BeZn3Hg2S5Se (Cm, monoclinic) by PET-MAD-S 1.6 (machine-learned potential) => arithmetic mean of the Voigt and Reuss shear moduli 26.40 GPa, isotropic Young's modulus in the Voigt–Reuss–Hill (VRH) scheme 69.89 GPa, Voigt-Reuss-Hill Poisson ratio ν_VRH 0.323, aggregate compressional wave velocity VP 4.270 km/s, speed of sound (shear waves, polycrystal) 2.182 km/s, Debye characteristic temperature from elastic data 263.4 K
rubidium aluminate (RbAlO2) (I-42d, tetragonal) by r²SCAN => average ε∞ 2.708, orientationally averaged refractive index in the long-wavelength limit 1.646, optical birefringence (extraordinary minus ordinary) -0.007
Al2B2N2SbAs (Cm, monoclinic), in the Ga2B2N2SbAs lattice by MS0 => electronic density of states near the Fermi level (within about 0.2 eV) 0.029 states/eV per atom
CsKWO2F4 (Cm), +3% biaxial strain in the (001) plane by PET-OMat-S (machine-learned potential) (remark: doubtful: it relaxed to a cell whose proportions differ from the given one's by over 8%) => cell volume per atom 21 Å³ per atom
SrCu2O2 (I41/amd), +1.5% biaxial strain in the (001) plane by rigid-ion Morse (force field) (remark: doubtful: it relaxed to a cell whose proportions differ from the given one's by over 8%) => cell volume per atom 14 Å³ per atom
ScSb3Se2Te4 (R3m, rhombohedral) by rVV10 => formation energy from the elements -0.5 eV per atom
ordered Sc4ZrZn0.5Hg0.5 (I4/mmm, tetragonal), ε_[110] = +2%, uniaxial by LDA => cell volume per atom 21 Å³ per atom
ordered In0.125Ga0.375Al0.5P (R3m, rhombohedral) by MACE-MPA-0 (machine-learned potential) => arithmetic mean of the Voigt and Reuss shear moduli 40.82 GPa, isotropic Young's modulus in the Voigt–Reuss–Hill (VRH) scheme 105.7 GPa, stiffness matrix element C11 150.2 GPa, stiffness matrix element C12 59.85 GPa, stiffness matrix element C13 48.33 GPa, stiffness matrix element C33 158.7 GPa
MgRuIrSn (Imm2, orthorhombic) by SevenNet-l3i5 (machine-learned potential) => cell volume per atom 16 Å³ per atom
Sc2NbSiO7 (Cm, monoclinic) by HLE17 (remark: doubtful: a missing or small moment may come from starting with too little spin, or none) => electronic density of states near the Fermi level (within about 0.4 eV) 0.386 states/eV per atom
Ge2Si2C (R3m) by optB88-vdW => calculated bandgap 0.0 eV
HfSnGe2O8 (I-4) by GGA-PBEsol => static k value 18